Crystal	Symmetry	Case	Method	Calculated VBM–CBM gap [eV]
trigonal ordered K5AuAs0.5P1.5	P3m1	-	revPBE	0.44
BiGaCS	R3m	sheet, 2 layers	HSE06@PBE	1.02